compound	system	theory	remark	result
amorphous InGaZnO4 (cooled at 270 K/ps)	O atom (neighbours Ga at 1.81 Å (which has 4 O), Ga at 1.82 Å (4 O), Zn at 2.00 Å (4 O); 2.37 Å from the defect) at an O vacancy (charge +2; the missing O was bonded to 1 In, 1 Ga and 1 Zn; nearest metals Zn at 2.0 Å, In at 2.3 Å, Ga at 2.5 Å, Zn at 3.1 Å and In at 3.3 Å), 1 eV broadening, energy scale calibrated to ZnO's measured peak	r2SCAN with half a core hole	such values missed their lab check; a learned potential made the glass	O K-edge absorption onset at a cross section of 0.25 Mb 532.54 eV; absorption-weighted mean photon energy ⟨E⟩ at the O K edge from 528 to 548 eV 539.22 eV; energy of the 1st of 2 peaks in the oxygen K-edge X-ray absorption spectrum 536.0 eV; position of the 2nd of 2 oxygen K-edge absorption peaks 541.6 eV
a-In–Ga–Zn–O with cation ratio In:Ga:Zn = 5:1:6	O atom (neighbours Zn at 1.98 Å (which has 4 O), In at 2.10 Å (6 O), In at 2.15 Å (6 O), In at 2.28 Å (6 O)), sample 3, generated by quenching, no defect introduced, smeared by 1 eV, energy axis anchored to the peak position measured for ZnO	r2SCAN with half a core hole	such values missed their lab check; a learned potential made the glass	O K-edge absorption onset at a cross section of 0.25 Mb 531.43 eV; absorption-weighted mean photon energy ⟨E⟩ at the O K edge from 528 to 548 eV 538.55 eV; energy of the 1st of 4 peaks in the oxygen K-edge X-ray absorption spectrum 534.2 eV; position of the 2nd of 4 oxygen K-edge absorption peaks 537.4 eV; photon energy at the 3rd of 4 O K-edge absorption maxima 540.4 eV; E_peak (O K-edge XAS, peak 4 of 4) 544.2 eV
amorphous form of Ga2O3	O atom (neighbours Ga at 1.82 Å (which has 4 O), Ga at 1.91 Å (5 O), Ga at 1.93 Å (5 O); 2.64 Å from the defect) at an O vacancy (charge +2; the missing O was bonded to 3 Ga; nearest metals Ga at 2.6 Å, Ga at 2.8 Å, Ga at 2.8 Å, Ga at 3.0 Å and Ga at 3.2 Å), 1 eV line broadening, absolute energy scale set by the measured peak of ZnO	r2SCAN with half a core hole	such values missed their lab check; a learned potential made the glass	O K-edge absorption onset at a cross section of 0.25 Mb 532.92 eV; absorption-weighted mean photon energy ⟨E⟩ at the O K edge from 528 to 548 eV 539.34 eV; energy of the 1st of 3 peaks in the oxygen K-edge X-ray absorption spectrum 535.4 eV; position of the 2nd of 3 oxygen K-edge absorption peaks 538.4 eV; photon energy at the 3rd of 3 O K-edge absorption maxima 544.8 eV
a-In–Ga–Zn–O with cation ratio In:Ga:Zn = 4:2:3	O atom (of a hydroxyl; neighbours Zn at 2.03 Å (which has 4 O), Zn at 2.05 Å (5 O), In at 2.26 Å (5 O); H at 0.979 Å; 0.98 Å from the defect) at interstitial H (charge +1; as a hydroxyl; nearest metals Zn at 2.3 Å, Zn at 2.4 Å, Zn at 2.4 Å, In at 2.5 Å and Ga at 3.0 Å), 1 eV line broadening, absolute energy scale set by the measured peak of ZnO	LAK with a full core hole on r2SCAN geometries	such values missed their lab check; a learned potential made the glass	O K-edge absorption onset at a cross section of 0.25 Mb 533.71 eV; absorption-weighted mean photon energy ⟨E⟩ at the O K edge from 528 to 548 eV 539.14 eV; energy of the 1st of 2 peaks in the oxygen K-edge X-ray absorption spectrum 537.0 eV; position of the 2nd of 2 oxygen K-edge absorption peaks 543.6 eV
a-In–Ga–Zn–O with cation ratio In:Ga:Zn = 5:1:3	O atom (neighbours Zn at 1.96 Å (which has 4 O), Zn at 1.98 Å (4 O), In at 2.16 Å (5 O), In at 2.28 Å (6 O)), sample 3, generated by quenching, no defect introduced, smeared by 1 eV, energy axis anchored to the peak position measured for ZnO	r2SCAN with a full core hole	such values missed their lab check; a learned potential made the glass	O K-edge absorption onset at a cross section of 0.25 Mb 532.02 eV; absorption-weighted mean photon energy ⟨E⟩ at the O K edge from 528 to 548 eV 538.29 eV; energy of the 1st of 2 peaks in the oxygen K-edge X-ray absorption spectrum 533.9 eV; position of the 2nd of 2 oxygen K-edge absorption peaks 537.4 eV
amorphous In-Ga-Zn oxide (In:Ga:Zn = 1:2:1)	O atom (of a hydroxyl; neighbours Zn at 2.03 Å (which has 4 O), In at 2.14 Å (6 O), In at 2.44 Å (6 O); H at 0.973 Å; 0.97 Å from the defect) at interstitial H (charge +1; as a hydroxyl; nearest metals Zn at 2.4 Å, In at 2.6 Å, In at 2.6 Å, Ga at 2.9 Å and Ga at 3.0 Å), 1 eV broadening, energy scale calibrated to ZnO's measured peak	LAK with a full core hole on r2SCAN geometries	such values missed their lab check; a learned potential made the glass	O K-edge absorption onset at a cross section of 0.25 Mb 533.50 eV; absorption-weighted mean photon energy ⟨E⟩ at the O K edge from 528 to 548 eV 539.34 eV; energy of the 1st of 2 peaks in the oxygen K-edge X-ray absorption spectrum 535.3 eV; position of the 2nd of 2 oxygen K-edge absorption peaks 542.6 eV
amorphous In-Ga-Zn oxide (In:Ga:Zn = 1:1:2)	O atom (of a hydroxyl; neighbours Zn at 2.03 Å (which has 4 O), Zn at 2.07 Å (4 O), In at 2.27 Å (6 O); H at 0.988 Å; 0.99 Å from the defect) at interstitial H (charge +1; as a hydroxyl; nearest metals Zn at 2.2 Å, Zn at 2.5 Å, Zn at 2.5 Å, In at 2.7 Å and Zn at 3.1 Å), 1 eV broadening, energy scale calibrated to ZnO's measured peak	r2SCAN with a full core hole	such values missed their lab check; a learned potential made the glass	O K-edge absorption onset at a cross section of 0.25 Mb 533.97 eV; absorption-weighted mean photon energy ⟨E⟩ at the O K edge from 528 to 548 eV 539.11 eV; photon energy at the only peak of the oxygen K-edge X-ray absorption spectrum 536.2 eV
amorphous InZnO_x (In/Zn = 1/1)	O atom (neighbours In at 2.15 Å (which has 5 O), In at 2.21 Å (6 O), In at 2.26 Å (6 O), In at 2.45 Å (5 O)), sample 2, generated by quenching, no defect introduced, smeared by 1 eV, energy axis anchored to the peak position measured for ZnO	LAK with a full core hole on r2SCAN geometries	such values missed their lab check; a learned potential made the glass	O K-edge absorption onset at a cross section of 0.25 Mb 531.23 eV; absorption-weighted mean photon energy ⟨E⟩ at the O K edge from 528 to 548 eV 537.86 eV; energy of the 1st of 3 peaks in the oxygen K-edge X-ray absorption spectrum 533.0 eV; position of the 2nd of 3 oxygen K-edge absorption peaks 537.6 eV; photon energy at the 3rd of 3 O K-edge absorption maxima 546.7 eV
amorphous InGaO_x (In/Ga = 3/1)	O atom (neighbours Ga at 1.85 Å (which has 5 O), Ga at 1.92 Å (5 O), In at 2.19 Å (6 O)), sample 4, generated by quenching, no defect introduced, smeared by 1 eV, energy axis anchored to the peak position measured for ZnO	r2SCAN with a full core hole	such values missed their lab check; a learned potential made the glass	O K-edge absorption onset at a cross section of 0.25 Mb 532.37 eV; absorption-weighted mean photon energy ⟨E⟩ at the O K edge from 528 to 548 eV 538.87 eV; energy of the 1st of 3 peaks in the oxygen K-edge X-ray absorption spectrum 534.9 eV; position of the 2nd of 3 oxygen K-edge absorption peaks 538.4 eV; photon energy at the 3rd of 3 O K-edge absorption maxima 546.1 eV
amorphous In-Ga oxide (In:Ga = 1:1)	O atom (neighbours In at 2.00 Å (which has 4 O), In at 2.04 Å (5 O)), defect-free, quenched sample 4, 1 eV broadening, energy scale calibrated to ZnO's measured peak	r2SCAN with half a core hole	such values missed their lab check; a learned potential made the glass	O K-edge absorption onset at a cross section of 0.25 Mb 530.13 eV; absorption-weighted mean photon energy ⟨E⟩ at the O K edge from 528 to 548 eV 538.25 eV; energy of the 1st of 4 peaks in the oxygen K-edge X-ray absorption spectrum 532.2 eV; position of the 2nd of 4 oxygen K-edge absorption peaks 534.0 eV; photon energy at the 3rd of 4 O K-edge absorption maxima 536.6 eV; E_peak (O K-edge XAS, peak 4 of 4) 545.0 eV
amorphous InZnO_x (In/Zn = 1/3)	O atom (neighbours Zn at 1.89 Å (which has 4 O), Zn at 1.98 Å (5 O), In at 2.13 Å (6 O), In at 2.22 Å (4 O); 3.19 Å from the defect) at an O vacancy (charge 0; the missing O was bonded to 2 In and 2 Zn; nearest metals Zn at 1.5 Å, In at 1.9 Å, In at 2.4 Å, Zn at 2.6 Å and Zn at 3.0 Å), 1 eV line broadening, absolute energy scale set by the measured peak of ZnO	LAK with a full core hole on r2SCAN geometries	such values missed their lab check; a learned potential made the glass; it may ionize in a larger cell; includes a lasting rearrangement of the glass	O K-edge absorption onset at a cross section of 0.25 Mb 531.60 eV; absorption-weighted mean photon energy ⟨E⟩ at the O K edge from 528 to 548 eV 538.65 eV; energy of the 1st of 2 peaks in the oxygen K-edge X-ray absorption spectrum 537.8 eV; position of the 2nd of 2 oxygen K-edge absorption peaks 545.7 eV
amorphous In-Ga-Zn oxide (In:Ga:Zn = 2:1:2)	O atom (neighbours Zn at 1.95 Å (which has 5 O), Zn at 2.10 Å (5 O), Zn at 2.11 Å (5 O), In at 2.22 Å (6 O)), defect-free, quenched sample 3, 1 eV broadening, energy scale calibrated to ZnO's measured peak	r2SCAN with half a core hole	such values missed their lab check; a learned potential made the glass	O K-edge absorption onset at a cross section of 0.25 Mb 531.48 eV; absorption-weighted mean photon energy ⟨E⟩ at the O K edge from 528 to 548 eV 538.57 eV; energy of the 1st of 4 peaks in the oxygen K-edge X-ray absorption spectrum 534.0 eV; position of the 2nd of 4 oxygen K-edge absorption peaks 537.7 eV; photon energy at the 3rd of 4 O K-edge absorption maxima 539.5 eV; E_peak (O K-edge XAS, peak 4 of 4) 543.6 eV
amorphous In-Ga-Zn oxide (In:Ga:Zn = 1:3:6)	O atom (neighbours Ga at 1.83 Å (which has 4 O), Zn at 1.96 Å (4 O), In at 2.24 Å (6 O)), defect-free, quenched sample 4, rearranged to a lower form, 1 eV broadening, energy scale calibrated to ZnO's measured peak	r2SCAN with a full core hole	such values missed their lab check; a learned potential made the glass	O K-edge absorption onset at a cross section of 0.25 Mb 531.68 eV; absorption-weighted mean photon energy ⟨E⟩ at the O K edge from 528 to 548 eV 538.66 eV; energy of the 1st of 4 peaks in the oxygen K-edge X-ray absorption spectrum 532.9 eV; position of the 2nd of 4 oxygen K-edge absorption peaks 539.2 eV; photon energy at the 3rd of 4 O K-edge absorption maxima 545.2 eV; E_peak (O K-edge XAS, peak 4 of 4) 547.3 eV
a-In–Ga–Zn–O with cation ratio In:Ga:Zn = 1:3:2	O atom (of a hydroxyl; neighbours Ga at 1.85 Å (which has 4 O), Zn at 2.12 Å (5 O); H at 0.968 Å; 0.97 Å from the defect) at interstitial H (charge +1; as a hydroxyl; nearest metals Ga at 2.4 Å, Zn at 2.5 Å, Zn at 2.8 Å, Zn at 2.9 Å and Zn at 2.9 Å), 1 eV line broadening, absolute energy scale set by the measured peak of ZnO	r2SCAN with a full core hole	such values missed their lab check; a learned potential made the glass	O K-edge absorption onset at a cross section of 0.25 Mb 533.36 eV; absorption-weighted mean photon energy ⟨E⟩ at the O K edge from 528 to 548 eV 539.37 eV; energy of the 1st of 2 peaks in the oxygen K-edge X-ray absorption spectrum 537.0 eV; position of the 2nd of 2 oxygen K-edge absorption peaks 542.6 eV
a-In–Ga–Zn–O with cation ratio In:Ga:Zn = 1:1:4	O atom (neighbours Zn at 1.92 Å (which has 4 O), Zn at 1.95 Å (4 O), In at 2.15 Å (6 O); 2.3 Å from the defect) at an O vacancy (charge +2; the missing O was bonded to 2 In, 1 Ga and 1 Zn; nearest metals In at 1.9 Å, Zn at 2.0 Å, Ga at 2.4 Å, In at 2.6 Å and Zn at 3.2 Å), 1 eV line broadening, absolute energy scale set by the measured peak of ZnO	r2SCAN with half a core hole	such values missed their lab check; a learned potential made the glass	O K-edge absorption onset at a cross section of 0.25 Mb 531.33 eV; absorption-weighted mean photon energy ⟨E⟩ at the O K edge from 528 to 548 eV 538.46 eV; energy of the 1st of 2 peaks in the oxygen K-edge X-ray absorption spectrum 533.5 eV; position of the 2nd of 2 oxygen K-edge absorption peaks 541.3 eV